Computed values

a single Cu adatom at an A step (with a square microfacet), with Sn in every second site of its edge, of Cu(111) by transition-state theory on RPBE with r²SCAN+rVV10's prefactor (remark: the same calculation in r2SCAN+rVV10 missed its lab check on barriers; the adatom is metastable, as it's lower once it enters or rearranges the surface; the added element's arrangement is assumed; the prefactor is assumed, and may be tenfold off) → frequency per pathway of exchange descent at the step edge at 25 °C 9.6e+08 s⁻¹, frequency per pathway of exchange descent at the step edge at 100 °C 4.4e+09 s⁻¹, frequency per pathway of exchange descent at the step edge at 250 °C 2.5e+10 s⁻¹, frequency per pathway of exchange descent at the step edge at 400 °C 6.7e+10 s⁻¹
a single Rh adatom at a B step (with a triangular microfacet), with Sn in every second site of its edge, of Rh(111) by transition-state theory on PBEsol (remark: the same calculation in r2SCAN+rVV10 missed its lab check on barriers; the adatom is metastable, as it's lower once it enters or rearranges the surface; the added element's arrangement is assumed; the prefactor is assumed, and may be tenfold off) → frequency per pathway of exchange descent at the step edge at 25 °C 1.1e+10 s⁻¹, frequency per pathway of exchange descent at the step edge at 100 °C 3.1e+10 s⁻¹, frequency per pathway of exchange descent at the step edge at 250 °C 1e+11 s⁻¹